| crystal | space group | method | result |
|---|---|---|---|
| LaCrF6 | R-3m, No. 166 | r2SCAN+U | average Bader volume of La 17.5 Å^3; average Bader volume of Cr 7.4 Å^3; average Bader volume of F 12.1 Å^3 |
| SrSc4Au5 | P4/mmm, No. 123 | r²SCAN | average Bader volume of Sr 18.9 Å^3; average Bader volume of Sc 11.0 Å^3; average Bader volume of Au 28.9 Å^3 |
| Pd3V2S8 | Pbam | r²SCAN | average Bader volume of Pd 16.2 Å^3; average Bader volume of V 8.6 Å^3; average Bader volume of S 23.2 Å^3 |
| TbHS | P-6m2, No. 187 | r²SCAN | average Bader volume of Tb 14.9 Å^3; average Bader volume of H 7.0 Å^3; average Bader volume of S 24.0 Å^3 |
| Ca3Zn8Al3 | Immm, No. 71 | r²SCAN | average Bader volume of Ca 13.9 Å^3; average Bader volume of Zn 20.7 Å^3; average Bader volume of Al 17.2 Å^3 |
| SnVO(PO4) | P-1 | r2SCAN+U | average Bader volume of Sn 20.6 Å^3; average Bader volume of V 8.2 Å^3; average Bader volume of P 2.8 Å^3; average Bader volume of O 13.9 Å^3 |
| TiCu4Zn | F-43m, No. 216 | r²SCAN | average Bader volume of Ti 10.9 Å^3; average Bader volume of Cu 12.9 Å^3; average Bader volume of Zn 14.2 Å^3 |
| Y3Mg4Pd4 | Immm | r²SCAN | average Bader volume of Y 17.1 Å^3; average Bader volume of Mg 7.6 Å^3; average Bader volume of Pd 37.6 Å^3 |
| Hf3Zn2Ga4 | C2/m, No. 12 | r²SCAN | average Bader volume of Hf 15.4 Å^3; average Bader volume of Zn 15.6 Å^3; average Bader volume of Ga 18.2 Å^3 |
| HfRh4Zn2Ga | P4/mmm, No. 123 | r²SCAN | average Bader volume of Hf 11.8 Å^3; average Bader volume of Rh 17.1 Å^3; average Bader volume of Zn 11.0 Å^3; average Bader volume of Ga 11.3 Å^3 |
| Ag2Zn5 | C2/m, No. 12 | r²SCAN | average Bader volume of Ag 17.7 Å^3; average Bader volume of Zn 13.7 Å^3 |
| Sr2Cu5Zn5 | Pmmm, No. 47 | r²SCAN | average Bader volume of Sr 18.2 Å^3; average Bader volume of Cu 17.1 Å^3; average Bader volume of Zn 16.3 Å^3 |
| K3Ag(SCN)4 | P21/c, No. 14 | r²SCAN | average Bader volume of K 21.6 Å^3; average Bader volume of Ag 23.7 Å^3; average Bader volume of C 12.0 Å^3; average Bader volume of N 22.8 Å^3; average Bader volume of S 29.8 Å^3 |
| Ta2Al3 | C2/m, No. 12 | r²SCAN | average Bader volume of Ta 21.1 Å^3; average Bader volume of Al 13.3 Å^3 |
| Sc3Zr3FeSb2 | P-62m, No. 189 | r²SCAN | average Bader volume of Sc 13.2 Å^3; average Bader volume of Zr 20.2 Å^3; average Bader volume of Fe 27.2 Å^3; average Bader volume of Sb 36.2 Å^3 |
| PdZrSe2 | P21/c | r2SCAN+rVV10 | average Bader volume of Pd 19.3 Å^3; average Bader volume of Zr 13.6 Å^3; average Bader volume of Se 30.3 Å^3 |
| YMnNiSi2 | I-4m2, No. 119 | r²SCAN | average Bader volume of Y 14.8 Å^3; average Bader volume of Mn 12.8 Å^3; average Bader volume of Ni 14.7 Å^3; average Bader volume of Si 18.4 Å^3 |
| HfNbC | Pmn21 | r²SCAN | average Bader volume of Hf 15.2 Å^3; average Bader volume of Nb 17.2 Å^3; average Bader volume of C 13.1 Å^3 |
| CrTeS | P3m1, No. 156 | r2SCAN+rVV10 | average Bader volume of Cr 10.4 Å^3; average Bader volume of Te 31.3 Å^3; average Bader volume of S 24.4 Å^3 |
| C6H9Cl3O3 | P21, No. 4 | r2SCAN+rVV10 | average Bader volume of C 7.3 Å^3; average Bader volume of H 6.2 Å^3; average Bader volume of O 15.1 Å^3; average Bader volume of Cl 28.4 Å^3 |
| K2FeNpO6 | Fm-3m, No. 225 | r2SCAN+U | average Bader volume of K 16.2 Å^3; average Bader volume of Fe 7.7 Å^3; average Bader volume of Np 13.0 Å^3; average Bader volume of O 13.3 Å^3 |
| La2Au4Zn3Ge | P-4m2, No. 115 | r²SCAN | average Bader volume of La 22.6 Å^3; average Bader volume of Au 25.1 Å^3; average Bader volume of Zn 14.4 Å^3; average Bader volume of Ge 18.3 Å^3 |
| SrRhP | P213 | r²SCAN | average Bader volume of Sr 18.8 Å^3; average Bader volume of Rh 23.2 Å^3; average Bader volume of P 21.5 Å^3 |
| C7H12N4O5 | P21, No. 4 | r2SCAN+rVV10 | average Bader volume of C 6.4 Å^3; average Bader volume of H 4.7 Å^3; average Bader volume of O 15.3 Å^3; average Bader volume of N 13.5 Å^3 |